Calculated properties

Q: What does mBEEF give for TiAlMo₁₂ in P2/m (remark: doubtful: it includes the strain energy of another functional's geometry)?
A: The TiMo₆–AlMo₆ mixing energy (R3̄m endmembers as reference) is 1.723 meV per atom.